Simulation summary

gas-phase dissociative electron attachment e⁻ + Te(iPr)2 → Te(iPr) + iPr⁻; CCSD(T)//ωB97X-D3(BJ) (remark: not checked against measurements; a structure keeps a stray imaginary mode); minimum energy thermochemically required for the reaction at 0 K 2.32 eV
dissociative (e,2e) reaction of gas-phase RuHCl₃ leading to neutral RuHCl₂ and the Cl⁺ ion; PBE0-D3(BJ)//ωB97X-D3(BJ) (remark: not checked against measurements; a ground state's spin is unsure); minimum energy thermochemically required for the reaction at 0 K 15.39 eV
gas-phase ion-pair formation e⁻ + HfCl3(NHMe) → HfCl2(NHMe)⁺ + Cl⁻ + e⁻; B2GP-PLYP-D3(BJ)//ωB97X-D3(BJ) (remark: not checked against measurements); minimum energy thermochemically required for the reaction at 0 K 8.71 eV
dissociative electron attachment to gas-phase SiFBr₃ yielding SiBr₃⁻ + F; ωB97M-V//ωB97X-D3(BJ) (remark: not checked against measurements); minimum energy thermochemically required for the reaction at 0 K 3.22 eV